- interstitial O in amorphous In-Ga-Zn oxide (In:Ga:Zn = 2:3:1), charge -2, as an oxide ion, with O bonded to Ga at 1.96 Å, In at 2.07 Å, In at 2.20 Å: DFT (r2SCAN) (remark: a learned potential made the glass) highest harmonic frequency from a partial Hessian of the defect atoms only 515 cm⁻¹, Bader charge on that O atom -1.25 e